{"formula": "orthorhombic lithium borohydride", "xc": "the Bethe-Salpeter equation for an X-ray absorption spectrum (on r2SCAN's bands)", "BSE absorption cross-section at the first Li K-edge peak [Mb]": 13.1}